formula & space group & system & theory & result \\
\hline
tetragonal AlCuMg$_{2}$ & P4mm, no. 99 & - & EAM (force field) & bulk modulus 60 GPa \\
trigonal NiCo$_{2}$Hf$_{3}$Si$_{3}$ & P3m1, no. 156 & - & r2SCAN+rVV10 & formation energy -0.41 eV/atom \\
CaBaGeS₄ & P2₁/m & neutral Ca vacancy (V_Ca), 56-atom simulation cell, with respect to the elemental phases & r²SCAN & formation energy 7.46 eV \\
oxide argyrodite Li$_{6}$PO$_{5}$Br & - & point defect V$_\text{O}^{×}$ (4-fold site), 52-atom cell & r²SCAN & computed widest gap near the Fermi level 5.192 eV; computed gap between filled and empty levels 5.192 eV \\